{"formula": "orthorhombic BaLa₃GeN₂", "sg": "Cmcm, no. 63", "case": "(023) slab", "xc": "r²SCAN", "remark": "perhaps lowered by a distortion", "surface energy [J/m²]": 0.65}